First-principles data

With r²SCAN ΔSCF on r²SCAN+rVV10 geometries, we obtain for a C atom (in C2H6NSb; bonded to 3 H and N; one of 2 alike) of the adsorbed product of the step O-H* + O-Sb(NMe2)2* → (O)2Sb(NMe2)* + HNMe2 (earlier: Sb(NMe2)3 binds at O-H and loses NMe2 as HNMe2) on amorphous SiO2 with 4.1 OH per nm² (coverage 0.69 per nm²) (remark: not checked against measurements; one small patch, and a learned potential made the glass; the surface is metastable, as it has a lower form; the product may have lower forms) an initial-state part of the C 1s shift (relative to C bonded to 3 H and N in gaseous Sb(NMe2)3) of 0.65 eV.
Calculations on a C atom (bonded to 3 Si at 1.84 to 1.85 Å; 2.3 Å from the defect's centre; 2.2 Å into the 4H-SiC from the interface) at a Si vacancy with added 2 H (charge -1; spin moment 1 μB; 2.1 Å into the 4H-SiC from the interface) in a stack of SiO2/4H-SiC(11-20) with PBEsol ΔSCF on HSE06 geometries (remark: atoms' shifts narrowly missed their lab check; one small model of the interface) yield a C 1s chemical shift due to initial-state effects, relative to the same atom in the defect-free system of -0.47 eV.